Formula	Space group	Case	Theory	Remark	Result
alpha-quartz SiO2	P3221	Ge on Si's site next to interstitial O, charge -1, spin 1/2, about C1 symmetry, nucleus: O with 1 Si at 1.60 Å and 1 Ge at 1.76 Å, 2.65 Å from the atom with the most spin	HSE06	-	¹⁷O isotropic hyperfine coupling constant 6.07 MHz; b(¹⁷O) in A∥ = a + 2b 0.33 MHz; nuclear quadrupole coupling constant of ¹⁷O -6.53 MHz; quadrupolar asymmetry parameter η$_Q$ 0.16; Voronoi atomic spin population ρ -0.004 electrons; s contribution to the site's PAW-sphere spin magnetisation -0.001 electrons
an α-In2Se3-type monolayer of Ga2S3	-	at -1% biaxial strain, in a form with sixfold metals and the middle anion centred (AbCaB), on the polar form's lattice	HSE06 on r2SCAN+rVV10 geometries	not checked against measurements	E − E$_{polar}$ 438.61 meV per 5-atom cell
rhombohedral LaAlO3	R-3c	N on O's site next to a vacancy of La, charge +2, C1 symmetry, atom: the defect's N, with 2 O and 1 La as neighbours	r²SCAN	the structure may be metastable in r2SCAN; further local modes may be missing	Einstein frequency along the stiffest axis (all other atoms fixed) 960 cm-1; middle principal Einstein frequency of the atom with the rest of the lattice held fixed 873 cm-1; lowest principal Einstein frequency of the atom with the rest of the lattice held fixed 383 cm-1
gaseous Mo(CO)	-	name: carbonylmolybdenum	ωB97X-D3(BJ)	-	ω_1 (harmonic, 4 modes in ascending order) 340 cm-1; ω_2 (harmonic, 4 modes in ascending order) 359 cm-1; ω_3 (harmonic, 4 modes in ascending order) 483 cm-1; ω_4 (harmonic, 4 modes in ascending order) 1989 cm-1
Cl substituting for W at the coincidence interface of tetragonal WSi2(110) with Ti-terminated TiN(111)	-	one solute atom per 0.71 nm², matched at 4:9 surface cells, rotated by 0.2°, TiN strained by 1.2% and 0.4%	PBEsol	not checked against measurements; an idealized interface, with no sites tried inside the TiN	energy change on moving the solute from a substitutional site in bulk WSi$_2$ to the most stable segregation site -3.19 eV
wurtzite GaN doped with 16.7% B on the cation sites	-	(0001)-oriented film at -3% epitaxial strain, biaxial, one Ga$_{40}$B$_8$N$_{48}$ special quasirandom structure, uniform switching through the hexagonal layered (h-BN-type) phase	HSE06 on r2SCAN+rVV10 geometries	-	theoretical band gap (at the transition state) 3.2 eV
SiFI adsorbed on C49 TiSi$_2$(021) with Si termination (a < c < b setting)	-	-	optB88-vdW//rev-vdW-DF2	the same calculation in rev-vdW-DF2 missed its lab check	formation energy w.r.t. HF(g) + SiH$_4$(g) + HI(g) + H$_2$(g) -2.73 eV
gas-phase dissociative electron attachment e⁻ + ZnH(NEt2) → ZnH + NEt2⁻	-	-	CCSD(T)//ωB97X-D3(BJ)	not checked against measurements	thermochemical reaction threshold ΔE(0 K) 2.61 eV
dissociation step *CHC → *CH + *C on the Al-terminated (110) facet of Al$_3$Ti	-	-	rev-vdW-DF2	the saddle has no imaginary mode on a rigid slab	d(C–C) at the saddle point for the bond being cleaved 2.23 Å; net Bader charge of the adsorbate at the transition state -3.52 e; zero-point vibrational energy correction to the forward reaction barrier -0.04 eV
gas-phase dissociative electron attachment e⁻ + SnCl2(NMe3) → SnCl(NMe3) + Cl⁻	-	-	PBE0-D3(BJ)//ωB97X-D3(BJ)	not checked against measurements	thermochemical reaction threshold ΔE(0 K) 0.61 eV
gas-phase formation of a rearranged NiPr$_2$⁺ ion via e⁻ + AlH(NiPr$_2$) → AlH + NiPr$_2$⁺ + 2e⁻	-	-	PBE0-D3(BJ)//ωB97X-D3(BJ)	not checked against measurements	thermochemical reaction threshold ΔE(0 K) 7.62 eV
Al(dmap) adsorbed on Al-terminated θ-CuAl2(001)	-	dmap: 1-dimethylamino-2-propoxide	optB88-vdW//rev-vdW-DF2	the same calculation in rev-vdW-DF2 missed its lab check	formation energy with Al(s), CH$_4$(g), H$_2$O(g), NH$_3$(g) and H$_2$(g) as reference species 2.12 eV
P-for-Mo substitution at the CSL interface of tetragonal MoSi$_2$(110) and TiN(111) (Ti-terminated)	-	one solute per 0.71 nm² of interface, lattice-matched at 4:9 surface cells with a 0.1° twist, mismatch strain of 0.9% and 0.6% taken up by TiN	r²SCAN	not checked against measurements; an idealized interface, with no sites tried inside the TiN; the conductor would break within itself first	free-surface segregation energy (substitutional, bulk MoSi$_2$ reference, solute on the MoSi$_2$ fracture face, negative = binding) -4.50 eV
H-terminated Ge(100)-(2×1) (one H per dimer atom)	-	ordered monolayer of the alkyne C6H10 (Ge-H* + R-C≡CH → Ge-CH=CHR*, R = butyl), coverage 3.13 molecules nm⁻², 1 per surface cell	rev-vdW-DF2	-	gauche defect count of the molecular tails 0 per cell; average number of bonds between adsorbate and surface, N$_b$ 1 per molecule; length of the bond between the molecule's carbon atom and the surface germanium atom 1.96 Å
electron-impact ion-pair formation from gas-phase CHI giving CI⁺ and H⁻	-	-	PBE0-D3(BJ)//ωB97X-D3(BJ)	not checked against measurements; a ground state's spin is unsure	thermochemical reaction threshold ΔE(0 K) 11.48 eV
polar orthorhombic (Pca21) HfO2 with La on 3.12% of the cation sites and F on 1.56% of the anion sites	-	stress-free, one quasi-random Hf31LaO63F cell, single domain, axis 1 the long one and 3 along the polarization as counted from fluorite	PBEsol	not checked against measurements	e33 -1.37 C/m²; e31 -1.53 C/m²; e32 -1.35 C/m²; e15 -0.21 C/m²; e24 0.67 C/m²
amorphous InGaZnO$_4$	-	In atom (bonded to 5 O; 3.66 Å from the defect) at an O vacancy holding one H (charge +1; as H on metal; the missing O was bonded to 1 In, 2 Ga and 1 Zn; nearest metals Ga at 1.8 Å, Zn at 2.1 Å, In at 2.3 Å, Ga at 2.3 Å and Ga at 3.4 Å)	r²SCAN	not checked against measurements; a learned potential made the glass; without the cell's charged background, about 0.2 eV higher per unit of positive charge; with the core hole its sign may differ	initial-state contribution to the In 1s binding energy shift from the average over In atoms in the defect-free film -0.26 eV; initial-state chemical shift of the In 1s XPS binding energy from the same atom's defect-free value -0.11 eV
an extra K atom in amorphous Si2N2O	-	charge +1, mean over cells	RPA on r2SCAN's orbitals	not checked against measurements; a learned potential made the glass; the guest binds to a flaw of the glass in some cells; from 1 of 3 cells	shift relative to r2SCAN in the migration barrier over 10 Å from the lowest site -0.01 eV
H$_2$ adsorbed on the Mo(110) surface precovered with 2.7 × 10^14 CH$_2$CHCH$_2$/cm²	-	lateral cell area: 1.12 nm²	optB88-vdW//rev-vdW-DF2	the same calculation in rev-vdW-DF2 missed its lab check on clean surfaces; it may split as it lands	adsorption energy relative to that on the clean surface (positive = destabilized) 0.00 eV
formation of RuF4 and SiH3F from RuF5 and SiH3 via gas-phase abstraction	-	-	ωB97X-D3(BJ)	-	bond length r(Ru–F) (reactant 1, reacting bond) 1.83 Å; Mayer bond order of the first reactant's reacting ruthenium–fluorine bond 0.89; Hirshfeld partial charge on the Ru atom of the first reactant 1.02 e
isolated neutral B–Sc diatomic system	-	lowest-energy state found, with respect to the isolated atoms	scalar-relativistic PBE0	not checked against measurements	pair interaction energy at an interatomic distance of 0.35 Å 714.0 eV; pair interaction energy at an interatomic distance of 0.4 Å 512.3 eV; pair interaction energy at an interatomic distance of 0.45 Å 380.6 eV; pair interaction energy at an interatomic distance of 0.5 Å 290.4 eV; pair interaction energy at an interatomic distance of 0.6 Å 174.9 eV; pair interaction energy at an interatomic distance of 0.7 Å 103.5 eV
gas-phase reaction HfCl3(NEt2) → HfCl3(NHEt) + C2H4	-	-	transition-state theory on ωB97M-V//PBE0-D3(BJ)	not checked against measurements	log10 k∞ (s⁻¹) at 200 °C -22.8; log10 k∞ (s⁻¹) at 300 °C -16.5; log10 k∞ (s⁻¹) at 400 °C -12.0
gaseous Zr(MeCp)2Me(OMe)	-	name: methoxo(methyl)bis(methylcyclopentadienyl)zirconium	B2GP-PLYP-D3(BJ)//ωB97X-D3(BJ)	not checked against measurements; the ion is at best metastable	EA_adiab -0.13 eV; vertical detachment energy of the anion 0.25 eV
isolated neutral Li–Bi diatomic system	-	unrestricted formalism, lowest electronic state obtained	scalar-relativistic r2SCAN	-	N↑ − N↓ at 0.4 Å separation 0.00; N↑ − N↓ at 0.45 Å separation 0.00; N↑ − N↓ at 0.5 Å separation 0.00; N↑ − N↓ at 0.6 Å separation 0.00; N↑ − N↓ at 0.7 Å separation 0.00; N↑ − N↓ at 0.8 Å separation 0.00
F_O in amorphous Ga-Zn oxide (Ga:Zn = 1:2)	-	O site originally coordinated by two Ga (1.86, 1.87 Å) and one Zn (2.00 Å), Fermi level at the CBM, referenced to ½F$_2$ and ½O$_2$	DD-PBE0	a learned potential made the glass; not checked against measurements; one site in one model	ΔE$_f$ (charge +1) 0.33 eV
bare (100) face of TiN	-	reaction [C4H9S]* + Mo(NtBu)2(NMe2)2 → NMe2* + [C4H9S]Mo(NtBu)2(NMe2) (Mo(NtBu)2(NMe2)2 = bis(tert-butylimido)bis(dimethylamido)molybdenum) at a full inhibitor layer of butanethiol (bound by BuSH → C4H9S* + ½ H2; 5.6 per nm²), slab cell with a surface area of 1.78 nm²	r2SCAN+rVV10	not checked against measurements; from a constrained structure, not a true saddle; the reference layer relaxed to a lower form	transition-state level, with the zero of energy at the separated reactants 7.64 eV; energy barrier with respect to the adsorbed state 8.22 eV
the aqueous cleavage of the Si-N bond of Si(NHSiH3)3-NH2 (a cluster model of silicon nitride) by water (helped by HF)	-	3 further explicit waters, etchant at 1 mol/L, associative path	PBE0-D3(BJ)/SMD//B3LYP-D4	this method missed its lab check	reactant-complex free energy at 25 °C, referenced to the free reactants -7.3 kJ mol⁻¹; Gibbs free energy of the first transition state (Si-O bond formation and H transfer) relative to the separated reactants at 25 °C 43.8 kJ mol⁻¹; ΔG of the adduct intermediate with respect to the separate reactants at 25 °C 12.1 kJ mol⁻¹; Gibbs free energy change from the separated reactants to the product complex at 25 °C -64.0 kJ mol⁻¹
free-standing (010) slab of polar orthorhombic (Pca21) ZrO$_2$ with 6 cation layers	-	polarization axis c, +3% applied biaxial strain, adsorbate-free	one-shot HSE06 on r2SCAN+rVV10 orbitals and geometries	not checked against measurements; it may have no barrier to the lower form; only metastable	surface energy γ (mean of both faces, relative to the equally strained crystal) 1.6 J m-2; energy above the unstrained bulk P21/c phase 609.1 meV per cation
InP	#216	30° partial dislocation of Shockley type, Burgers vector 1/6⟨112⟩, line along ⟨110⟩, glide plane (111), core structure: glide set, unreconstructed, dipole array with cores 20 Å apart	r²SCAN	not checked against measurements; the cell has little or no gap, so it may not be converged	min. bond angle (In core) 94 degrees; widest bond angle at the indium core 126 degrees
reaction SiCl2SiCl3* → SiCl3* + SiCl2* on Si-terminated tetragonal MoSi2(112) precovered with 3.2 CH per nm²	-	lateral cell area: 1.24 nm²	optB88-vdW//rev-vdW-DF2	the same calculation in rev-vdW-DF2 missed its lab check on clean surfaces' barriers; the surface itself rearranges; the barrier may be too high, as the path starts above the reactants' lowest state	reverse activation barrier from the separately adsorbed products 1.71 eV
amorphous oxide with a metal composition of In:Ga:Zn = 5:1:3	-	Zn atom (bonded to 4 O; 3.66 Å from the defect) at interstitial H (charge +1; as a hydroxyl; nearest metals In at 2.3 Å, In at 2.5 Å, In at 2.6 Å, Ga at 2.6 Å and In at 3.2 Å)	LAK on r2SCAN geometries	such values missed their lab check; a learned potential made the glass	⁶⁷Zn quadrupolar coupling constant C_Q -24.8 MHz
beta-Ga$_2$O$_3$	#12	Ga-site Mg, Ga site in a shell of 6 O, mean radius 2.00 Å, charge states +1 and 0 with net moments of 2 μB and 1 μB respectively, the 0 state being metastable	HISS + one-dimensional multiphonon theory with HSE06 coupling	the carrier changes its orbital on the way; the host also self-traps holes; near or past the s-wave limit, so it only shows fast capture; such values missed their lab check badly, and real capture can be far faster	direct NMP hole capture cross section, 300 K, charge state 0 6.2e-15 cm²